DFT results

Formula	System	Theory	Remark	DOS at the Fermi level in cation layer 1 [per eV per cation]	DOS at the Fermi level in cation layer 2 [per eV per cation]	DOS at the Fermi level in cation layer 3 [per eV per cation]	DOS at the Fermi level in cation layer 4 [per eV per cation]	DOS at the Fermi level in cation layer 5 [per eV per cation]	DOS at the Fermi level in cation layer 6 [per eV per cation]
short-circuited Ru(0001)/wurtzite Al0.67Sc0.33N(0001)/Ru(0001) capacitor	8 cation planes thick, ordered alloy with zigzag chains of the rarer cation, hcp Ru strained to fit the film, abrupt single-domain model, with 1/3 N removed for each outermost cation at its top interface, polarized away from the top interface, planes counted from the interface that the polarization points away from	r2SCAN+rVV10	not checked against measurements	0.061	0.0054	0.00059	0.00011	0.00035	0.0013
short-circuited Re(0001)/wurtzite Ga0.67Sc0.33N(0001)/Re(0001) capacitor	8 cation planes thick, ordered alloy with zigzag chains of the rarer cation, hcp Re strained to fit the film, single domain, planes counted from the interface that the polarization points away from	r2SCAN+rVV10	not checked against measurements; an interface reacted	0.066	0.0060	0.00076	0.00018	0.00043	0.0030
short-circuited Pt(001)/PbTiO3(001)/Pt(001) capacitor with a tetragonal P4mm film	17 cation planes thick, ending in PbO, fcc Pt strained to fit the film, abrupt single-domain model, with Ba in place of all the outermost cations at its top interface, polarized away from the top interface, planes counted from the interface that the polarization points away from	r2SCAN+rVV10	not checked against measurements	0.022	0.0028	0.00029	0.00011	8.7e-06	5.1e-06
MFM capacitor of tetragonal (P4mm) BaTiO3 (001) with its VN(001) top and bottom electrodes shorted	16 cation planes thick, ending in TiO2 below and BaO above, rock-salt VN strained to fit the film, abrupt single-domain model, polarized away from the top interface, planes counted from the interface that the polarization points away from	r2SCAN+rVV10	not checked against measurements	0.036	0.44	0.0060	0.53	0.0053	0.33
(001)-oriented tetragonal PbTiO3 film (P4mm) sandwiched between shorted oxygen-terminated IrO2(110) electrodes	11 cation planes thick, ending in PbO, rutile IrO2 strained to fit the film, single domain, planes counted from the interface that the polarization points away from	r2SCAN+rVV10	not checked against measurements; an electrode reconstructed; an interface reacted	0.097	0.012	0.0025	0.00043	0.00011	2.8e-05
orthorhombic (Pca2_1) Hf0.5Zr0.5O2(001) ferroelectric capacitor with Ti-terminated TiN(111) electrodes at zero bias	8 cation planes thick, ordered alloy, rock-salt TiN strained to fit the film, abrupt single-domain model, polarization counted from cubic fluorite, with Hf in place of all the outermost cations at its top interface, polarized toward the top interface, planes counted from the interface that the polarization points away from	r2SCAN+rVV10	not checked against measurements	0.21	0.011	0.0014	0.00013	0.00015	0.0017
wurtzite AlN(0001) capacitor with shorted MoSi2(110) electrodes	8 cation planes thick, tetragonal MoSi2 strained to fit the film, abrupt single-domain model, polarized from bottom to top, with one N vacancy in the outermost layer at the bottom interface, one per 75 Å², neutral cell, planes counted from the interface that the polarization points away from	r2SCAN+rVV10	not checked against measurements; an electrode reconstructed	0.0058	0.00035	3.5e-05	1.1e-05	4.6e-05	0.00061